Calculated properties

When the (112̄0) facet of CaYTeSe in #160 (8.4 Å thick film) is calculated with PBEsol, the calculated VBM–CBM gap is 0.0 eV. We ran r2SCAN on the (001) surface of Ni5Cu6 in C2/m (10.7 Å film) and found that its calculated VBM–CBM gap is 0.0 eV. When strontium magnesium oxide (SrMg₂O₃) in #71 is calculated with DD-r2SCANH, the calculated VBM–CBM gap is 6.4 eV. When the (100) facet of Cs₂SnBrI₃ in #71 (5.8 Å thick film) is calculated with r2SCAN+D3(BJ), the calculated VBM–CBM gap is 2.0 eV. When intermetallic NiCu₄Al₅ in #123 is calculated with HSE06, the calculated VBM–CBM gap is 0.0 eV. When the (110) facet of intermetallic Fe₂Pt₃Ni in #123 (7.6 Å thick film) is calculated with PBEsol+DMFT, the calculated VBM–CBM gap is 0.0 eV. When BaAg4Sb2 in P42/mnm is calculated with HISS, the calculated VBM–CBM gap is 0.0 eV. When a (001) film of TiZnBi (about 14 Å thick ({001} on the underlying tetragonal axes), with As for the outermost Bi) is calculated with r2SCAN, the calculated VBM–CBM gap is 0.0 eV. When yttrium gallium germanide (Y₅Ga₃Ge) in #8 is calculated with r2SCAN+D3(BJ)-ATM, the calculated VBM–CBM gap is 0.0 eV. When a (101) surface slab of intermetallic Sc₅Pd₄Al (~10 Å thick ({510} of the parent cubic lattice), outermost Pd replaced by Au) is calculated with HSE06, the calculated VBM–CBM gap is 0.0 eV. We ran HSE03 on the (110) facet of intermetallic Nb₅Mo₄Al in #123 (4.6 Å thick film) and found that its calculated VBM–CBM gap is 0.0 eV. We ran r2SCAN+rVV10 on the (112̄0) facet of ordered Sn₀.₄Ge₀.₆Se₀.₂Te₀.₈ in #160 (6.5 Å thick film) (remark: doubtful: the cell's symmetry or starting geometry may have kept it from a lower structure) and found that its calculated VBM–CBM gap is 0.7 eV. We ran HSE06 on the (101) facet of intermetallic HfPd₄Zn₅ in #123 (12.1 Å thick film) and found that its calculated VBM–CBM gap is 0.0 eV. We ran HISS on rubidium silver sulfide (RbAgS₃) in #15 and found that its calculated VBM–CBM gap is 2.8 eV. We ran LDA on a sheet of ScHf3Te8 in C2/m (2 layers) and found that its calculated VBM–CBM gap is 0.0 eV. When sodium palladium selenide (Na₂PdSe₂) in #36 is calculated with HISS, the calculated VBM–CBM gap is 2.0 eV. When a sheet of VTaCSe2 in P3m1 (2 layers) is calculated with MS-PBEl, the calculated VBM–CBM gap is 0.0 eV. We ran HSE12 on a (100) surface slab of intermetallic Ni₂AgSn (approximately 9 Å in thickness, {0001}-oriented in the parent hexagonal frame, antimony in place of the outermost tin) and found that its calculated VBM–CBM gap is 0.0 eV. We ran PBEsol on a (100) film of BaAuNiSn2 (about 9 Å thick (on the ordered crystal's own axes)) and found that its calculated VBM–CBM gap is 0.0 eV. When HfTa3Mn2Au18 in I4mm is calculated with PBEsol, the calculated VBM–CBM gap is 0.0 eV. When the (100) facet of barium magnesium oxide (BaMg₂O₃) in #71 (5.3 Å thick film) is calculated with LDA, the calculated VBM–CBM gap is 1.9 eV. When a (001) film of Rh4Pd (about 14 Å thick ({110} on the underlying cubic axes)) is calculated with HSE06, the calculated VBM–CBM gap is 0.0 eV. When a (100) surface slab of lead tin sulfide (Pb₂SnS₃) (~8 Å thick ({110} of the parent cubic lattice), outermost Pb replaced by Cd) is calculated with LDA+U, the calculated VBM–CBM gap is 0.8 eV. When HfTiSnSe₃S₃ in #8 is calculated with r2SCANh, the calculated VBM–CBM gap is 1.0 eV. When the (100) facet of intermetallic MnFeCoNi in #119 (3.5 Å thick film) is calculated with PBEsol+DMFT, the calculated VBM–CBM gap is 0.0 eV. When the (112̄0) facet of ordered Sr₀.₅Ca₀.₅CuP in #164 (6.0 Å thick film) is calculated with r2SCAN+rVV10, the calculated VBM–CBM gap is 0.7 eV. We ran PBEsol+DMFT on a sheet of CoTeBr in Pmmn (1 layer) and found that its calculated VBM–CBM gap is 0.0 eV. We ran OFR2 on V4W3Cr in P4/mmm and found that its calculated VBM–CBM gap is 0.0 eV. When indium lutetium oxide (InLuO₃) in #63 is calculated with HSE06, the calculated VBM–CBM gap is 4.1 eV. We ran HSE06 on the (001) facet of palladium selenide (Pd₅Se₂) in #15 (10.9 Å thick film) and found that its calculated VBM–CBM gap is 0.0 eV. When ordered CaS₀.₈Se₀.₂ in #12 is calculated with HSE06, the calculated VBM–CBM gap is 3.3 eV. When the (100) facet of titanium niobium nitride (Ti₂Nb₃N₅) in #12 (10.2 Å thick film) is calculated with HSE06, the calculated VBM–CBM gap is 0.0 eV.